Calculated properties

Within GLLB-SC, InAl7N8 in Cm (+1.6% uniaxial strain along [100]) is found to have a computed smallest direct gap of 4.164 eV.
Within revPBE+D3(BJ), Cd₃SSe₂ in I-4m2, No. 119 is found to have a computed smallest direct gap of 0.970 eV.